Calculated properties

[HSE06] interstitial Ti inside the layer in free-standing monolayer 2H-WSe2 (remark: the same atoms are lower as another defect; such values missed their lab check): transition level above valence band (+1/0) = 0.14 eV, transition level below conduction band (+1/0) = 1.93 eV, transition level relative to the vacuum level (+1/0) = -5.33 eV, transition level above valence band (0/-1) = 1.84 eV, transition level below conduction band (0/-1) = 0.24 eV, transition level relative to the vacuum level (0/-1) = -3.63 eV
[r2SCAN+rVV10] MeOH adsorbed on bare β-Mo2N(001), molecular adsorption, coverage 0.69 nm⁻² (remark: the surface is metastable, as it has a lower form): shortest bond from adsorbate O to surface Mo = 2.25 Å, largest change in C-O bond length on adsorption = 0.020 Å, largest change in O-H bond length on adsorption = 0.007 Å, largest change in C-H bond length on adsorption = -0.005 Å
[PBE0-D3(BJ)] gaseous [ZnH(OH)]2: dipole moment = 0.01 D, HOMO energy = -7.89 eV, calculated HOMO-LUMO gap = 7.30 eV, zero-point energy = 106.3 kJ/mol, standard entropy at 298 K = 345 J/(mol K), harmonic wavenumber of the strongest infrared band = 446 cm-1
[ωB97M-V/SMD//B3LYP-D4] aqueous cleavage of the Ti-N bond of Ti(NH2)3-NHTi(NH2)3 (a cluster model of a nitrogen-rich nitride of Ti) by HCl, extra explicit H2O: 3, etchant: 1 mol/L, preassociated, pathway: direct, no adduct (remark: this method missed its lab check; the change with temperature is unreliable; the metal has fewer neighbors than in many solids, so may react far more easily than its film; the metal may hold too few waters; ωB97M-V's barriers on metals are below measured ones; forms with a further bridge, which can be much lower, were left out): Gibbs energy barrier at 80 °C (largest rise from the reactants or any minimum reached first) = 58.5 kJ/mol, log10 of the Eyring rate per bond in s⁻¹ (80 °C, 1 mol/L of preassociated etchant) = 4.2
[HSE06 on r2SCAN+rVV10 geometries] Pca2_1 ZrO2 (001) slab in vacuum (2 cation layers), c as the polar axis, unpassivated, surface polarity assigned as cleaved (remark: not checked against measurements; the film left that phase as it relaxed, and what it became depends on the search): excess energy per surface area (mean of both faces, relative to the crystal) = 1.166 J/m², energy relative to the bulk monoclinic (P21/c) phase = 1034.3 meV per cation, vacuum level at the polarization's positive face minus that at its negative face = 0.00 eV
[ωB97M-V//ωB97X-D3(BJ)] the gas-phase protolysis Rh(CH2CHCHCH2)Cp + N2H4 → Rh(CH2CHCHCH2)(NH2NH) + CpH (remark: this method missed its lab check on transition metals' reaction enthalpies): reaction enthalpy at 298 K = 142.7 kJ/mol, Gibbs energy of reaction at 100 °C and 1 bar = 137.3 kJ/mol, Gibbs energy of reaction at 200 °C and 1 bar = 135.7 kJ/mol, Gibbs energy of reaction at 300 °C and 1 bar = 134.0 kJ/mol, Gibbs energy of reaction at 400 °C and 1 bar = 132.2 kJ/mol
[r2SCAN] fcc Ir(111) / ~10 Å melt-quenched W2C / fcc Ir(111) junction, most stable of 3 small sampled cells, bottom-to-top order, close-packed rows aligned, the two electrodes aligned (remark: a learned potential made the glass): net Bader charge per area of the lower Ir = -3.9 e/nm², net Bader charge per area of the W2C = 8.1 e/nm², net Bader charge per area of the upper Ir = -4.2 e/nm²
[RPBE] Rh6 cluster on Cu(100), lowest-lying isomer found, unreacted with the support (remark: the same calculation in r2SCAN+rVV10 missed its lab check): binding energy per atom against isolated adatoms (positive if bound) = 0.67 eV, energy to detach one atom as an isolated adatom = 1.29 eV, energy per atom relative to the bulk metal = 0.77 eV, binding energy per atom against free atoms (positive if bound) = 4.22 eV, energy to split into adsorbed clusters of 3 and 3 atoms = 1.51 eV
[r2SCAN] alpha-quartz silicon dioxide, missing O atom, μ_tot(q = +1) = 1 μB, μ_tot(q = 0) = 0 μB, q = +1 in a metastable atomic configuration (remark: one charge is never the lowest (negative U); from an extrapolated curve; such values missed their lab check): relaxation energy (charge +1, from the geometry of charge 0) = 1.44 eV, Huang Rhys factor (charge +1, from the geometry of charge 0) = 35
[r2SCAN + a Boltzmann size-effect model] Be2Nb3 in #127, (100)-oriented single crystal, current in the (100) plane at 90° to [001], completely diffuse boundary scattering at the surfaces (remark: not checked against measurements; its bulk resistivity comes from a calculation that missed its lab check): square-wire resistivity at 295 K (5 nm wide) = 72.0 μΩ cm, square-wire resistivity at 295 K (10 nm wide) = 59.4 μΩ cm, square-wire resistivity at 295 K (20 nm wide) = 53.4 μΩ cm
[r2SCAN+rVV10 on r2SCAN geometries] clean Pt(111), one impact of a neutral 6.8 eV Xe atom, configuration of maximum force on the projectile, approach at 45° from perpendicular, extrapolated incoming path passing two first-layer Pt atoms at 1.72 and 1.99 Å, target temperature 0 K (remark: not checked against measurements; one trajectory, not a mean): potential energy (relative to the slab at rest and the projectile far away) = 1.82 eV
[r2SCAN+rVV10//rev-vdW-DF2] reaction TiF4* + Si* → TiF3* + SiF* on Si-terminated C54-TiSi2(111) precovered with 8.8 Si per nm², simulation cell of 1.36 nm² in the surface plane (remark: this method puts whole depositions too far uphill): reaction energy (each species adsorbed separately) = -0.34 eV
[PBEsol] antipolar Pbca Hf0.5Zr0.5O2 co-doped with 12.5% Al and 6.25% Ce on the cation sublattice and charge-compensated by 3.12% vacancies on the O sublattice, zero external stress, random alloy modelled by one Hf13Zr13Al4Ce2O62 SQS (remark: not checked against measurements): energy relative to the polar Pca21 phase = 0.2 meV per formula unit
[ωB97M-V//ωB97X-D3(BJ)] gaseous CF3C(O)CHCO (remark: not checked against measurements): adiabatic ionization energy = 10.22 eV
[r2SCAN] amorphous mixed oxide of indium, gallium and zinc in the atomic proportions 1:2:1, O atom (bonded to 2 In and 1 Ga; 1.69 Å from the defect) at interstitial H (charge +1; as a hydroxyl; nearest metals Zn at 2.4 Å, Ga at 2.4 Å, In at 2.4 Å, Ga at 2.8 Å and In at 2.8 Å) (remark: such values missed their lab check; a learned potential made the glass): quadrupole coupling C_Q of ¹⁷O = 4.60 MHz, field-gradient asymmetry η = 0.37
[r2SCAN+rVV10] O vacancy near the interface of SiO2 deposited on the polar faces of Al0.25Ga0.75N, 1.0 Å into the amorphous SiO2 from interface 1, the metal face, (0001), of Al0.25Ga0.75N against SiO2, total charge 0, reaction: the O vacancy + H2 → 2 H on its cations (remark: one path at one site in one model; not checked against measurements): reverse barrier = 1.31 eV
[PBE0-D3(BJ)/SMD//B3LYP-D4] aqueous cleavage of the Zn-O bond of Zn(OH)(H2O)2-OIn(OH)2(H2O) (a cluster model of an oxide of In, Ga, Zn or Sn, such as IGZO or ITO) by H2O2 (keeping its O-O bond), 3 extra explicit H2O, [etchant] = 1 M, incoming ligand coordinates to the metal first (remark: this method missed its lab check; includes the metal's uptake of water; the metal may hold too few waters; forms with a further bridge, which can be much lower, were left out): Gibbs energy of the reactant complex relative to the separated reactants (25 °C) = -9.0 kJ/mol, Gibbs energy of the first transition state relative to the separated reactants (Zn-O forms and 2 H transfers, 25 °C) = 17.1 kJ/mol, Gibbs energy of the intermediate relative to the separated reactants (with the bond whole and a new group other than water on the metal, 25 °C) = -5.0 kJ/mol, Gibbs energy of the second transition state relative to the separated reactants (Zn-O breaks, 25 °C) = 27.5 kJ/mol, Gibbs energy of the product complex relative to the separated reactants (25 °C) = 12.1 kJ/mol
[ωB97M-V//PBE0-D3(BJ)] the gas-phase reaction Ti(iBu)Cl3 → TiCl3 + iBu (remark: unsure, as CCSD(T) disagrees): bond dissociation enthalpy at 298 K = 197.8 kJ/mol, Gibbs energy of reaction at 298 K and 1 bar = 141 kJ/mol, Gibbs energy of reaction at 500 K and 1 bar = 101 kJ/mol, Gibbs energy of reaction at 700 K and 1 bar = 61 kJ/mol
[HSE06 on r2SCAN geometries] β-Ga2O3 (C2/m) with In on 4.17% of the Ga sites (1.6×10²¹ cm⁻³), periodic array of neutral dopants, site beside 6 O, at the undoped r2SCAN lattice, site symmetry m, no spin-orbit coupling (remark: this method missed its lab check): calculated change in the band gap on doping (between the host-like band edges) = 0.024 eV
[r2SCAN on HSE06 geometries] 4H-silicon carbide, missing C atom, 4H polytype, charge -1, spin 1/2, on the quasi-cubic site of C, about Cs symmetry, nucleus: Si with 3 C at 1.95 to 2.07 Å and 1 Si at 2.55 Å, 2.77 Å from the atom with the most spin (remark: rough, as it's sensitive to the k-mesh; the isotropic part lacks core polarization): isotropic ²⁹Si hyperfine coupling a = 19.7 MHz, axial ²⁹Si hyperfine coupling b (A∥ = a + 2b) = -4.31 MHz
[r2SCAN] InGaZnO4 in the amorphous phase, O atom (neighbours Ga at 1.96 Å (which has 4 O), In at 2.12 Å (5 O), Zn at 2.16 Å (4 O), In at 2.23 Å (5 O); 2.07 Å from the defect) at an O vacancy holding one H (charge -1; as H on metal; the missing O was bonded to 1 In, 2 Ga and 1 Zn; nearest metals Ga at 1.8 Å, Ga at 2.1 Å, In at 2.3 Å, Zn at 2.4 Å and In at 3.7 Å) (remark: not checked against measurements; a learned potential made the glass; metals trap two of the electrons, and in HSE06 such forms are almost never as stable as charge +1; without the cell's charged background, about 0.2 eV higher per unit of positive charge; with the core hole its sign may differ): initial-state O 1s binding-energy shift (relative to its element's mean in the defect-free film) = 0.93 eV, initial-state O 1s binding-energy shift (relative to the same atom without the defect) = 1.15 eV
[rev-vdW-DF2] the reaction CH3CCHCH* → CH2CCHCH* + H* on Si-terminated PtSi(011) (axes b < a < c): C-H distance in the transition state (breaking bond) = 1.59 Å, magnitude of the transition state's imaginary frequency (rigid slab) = 784 cm-1, net Bader charge on the adsorbate in the transition state = -1.30 e, zero-point correction to the forward barrier = -0.17 eV
[PBEsol] B and Y co-doped wurtzite AlN (4.17% and 4.17% of cation sites, respectively), zero external stress, random alloy modelled by one Al44B2Y2N48 SQS: static permittivity perpendicular to c (at fixed strain) = 8.94, static permittivity along c (at fixed strain) = 10.39
[r2SCAN on r2SCAN+rVV10 geometries] Si3N4(0001) (β phase, NH2: 6.0 nm⁻², NH: 6.0 nm⁻²), N atom (in C4H13N2Si; bonded to 2 C and Si; one of 2 alike) of the adsorbed product of the step N-H* + SiH(NMe2)3 → N-SiH(NMe2)2* + HNMe2, adsorbed at a surface density of 0.67 × 10¹⁴ per cm² (remark: the product may have lower forms): Bader charge of N (ground state) = -1.55 e, Bader charge of N (with the core hole, counting its charge) = -1.32 e, adsorbate's gain of Bader electrons with the core hole (which overstates the charge transfer) = 0.11, range of the initial-state N 1s shifts over the like atoms (highest less lowest) = 0.19 eV